{"formula": "InGaZnO4 (amorphous, low density, 5.24 g/cm³)", "case": "nearest metal to an H on metal at an O vacancy holding one H (charge +1)", "xc": "HSE06 ΔSCF on r2SCAN geometries", "remark": "not checked against measurements; a learned potential made the glass; some sites include a lasting rearrangement of the glass", "scatter (1σ) of the core-level In 3d binding-energy shift (over 4 sites where that is In) [eV]": 0.21}
{"formula": "HfCp(NMe2)3 adsorbed on amorphous SiO2 with 4.1 OH per nm²", "case": "coverage 0.69 per nm², reacted: HfC11H24N3 (with H from the surface, on O)", "xc": "rev-vdW-DF2//r2SCAN+rVV10", "remark": "the same calculation in r2SCAN+rVV10 missed its lab check; one small patch, and a learned potential made the glass; the surface is metastable, as it has a lower form; other products may be lower", "reactive adsorption energy from the gas (negative if exothermic) [eV]": -2.38}
{"formula": "atomic H adsorbed on Ru(0001) precovered with 2.5 chd per nm²", "case": "1.59 nm² cell, chd: 1,3-cyclohexadiene", "xc": "optB88-vdW//rev-vdW-DF2", "remark": "the same calculation in rev-vdW-DF2 missed its lab check on clean surfaces", "formation energy (against H2(g)) [eV]": -0.45}